First-principles data

r²SCAN+rVV10 with HSE06 band edges run on cubic TbNiSb(110) with a tetragonal TaMoN(001) overlayer, fit 3 (remark: this method failed a lab check: a barrier's change between two metals on one substrate; 4f levels left out) finished: Schottky barrier height for electrons = 0.145 eV, Schottky barrier height for holes = 0.303 eV
r²SCAN+rVV10 run on monoclinic In2Ge2O7(110) on top of cubic MgSe(100) finished: work per unit area to separate the interface into two free surfaces = 1.04 J/m2, d_min (film–substrate) = 2.02 angstrom, interface dipole potential step ΔV = 0.674 eV